{"formula": "amorphous HfO2 with 6.7 F per nm²", "case": "surface Hf atom (bonded to 5 F and O, and to O of the adsorbate; 1.8 Å below the adsorbate-free surface's top heavy atom) beside intact adsorbed H2O2, coverage 0.84 per nm²", "xc": "PBEsol ΔSCF on r2SCAN+rVV10 geometries", "remark": "its lab check passed, but had no case like this; one small patch, and a learned potential made the glass; the surface is metastable, as it has a lower form; a bond of the surface opens; less sure for a transition metal in a compound", "binding energy offset of the hafnium 4f7/2 photoemission peak from the substrate's own peak [eV]": 1.34}